Formula	Space group	Case	Functional	Result
Co5Ni4	I4/mmm	+2.25% shear strain between [001] and [110]	DFT-r2SCAN	density of states within about 0.2 eV of the Fermi level 0.915 states/eV per atom; spin polarisation near the Fermi level -71.05 %; largest spin moment on one atom 1.886 μB
rhombohedral LaTiP2	No. 166	-	DFT (LDA)	density of states within about 0.2 eV of the Fermi level 0.548 states/eV per atom; mean Fermi velocity 4.143 10⁵ m/s
tetragonal Ni5Sn2	No. 123	-	DFT-HSE06	density of states within about 0.2 eV of the Fermi level 0.235 states/eV per atom; shear modulus (Hill average) 55.72 GPa; Young's modulus (Hill average) 149.3 GPa; elastic constant C11 191.4 GPa; elastic constant C12 126.9 GPa; elastic constant C13 139.9 GPa
InSb	P-6m2	-	WC	density of states within about 0.2 eV of the Fermi level 0.522 states/eV per atom; mean Fermi velocity 10.81 10⁵ m/s
hexagonal Hf2VB6	No. 191	-	WC	density of states within about 0.2 eV of the Fermi level 0.344 states/eV per atom
orthorhombic VNi5	No. 65	-3% uniaxial strain parallel to [001]	DFT-r2SCAN	density of states within about 0.2 eV of the Fermi level 1.055 states/eV per atom; energy relative to the unstrained cell 5.055 meV/atom; uniaxial stress, positive in tension -4.952 GPa
monoclinic ordered WSe0.5Te1.5	No. 6	under biaxial strain of +0.75% in the (001) plane	HSE06+D3(BJ)	density of states within about 0.2 eV of the Fermi level 0.107 states/eV per atom
orthorhombic Co2RhNi2Al5	No. 38	under biaxial strain of -1% in the (010) plane	DFT-PBEsol	density of states within about 0.2 eV of the Fermi level 0.501 states/eV per atom; energy relative to the unstrained cell 2.994 meV/atom; mean in-plane stress, positive in tension -4.164 GPa
Mo2GaC MAX phase	-	-	DFT-HSE06	density of states within about 0.2 eV of the Fermi level 0.427 states/eV per atom
rhombohedral ScPdCu3Ni	No. 160	under biaxial strain of +1% in the (0001) plane	MS0	density of states within about 0.2 eV of the Fermi level 0.429 states/eV per atom
trigonal In2Al2NAs3	No. 156	-	GAM	density of states within about 0.2 eV of the Fermi level 0.069 states/eV per atom
trigonal Zr3NbAl2C2	No. 156	under biaxial strain of +1% in the (0001) plane	WC	density of states within about 0.2 eV of the Fermi level 0.379 states/eV per atom; energy relative to the unstrained cell 2.915 meV/atom; mean in-plane stress, positive in tension 2.681 GPa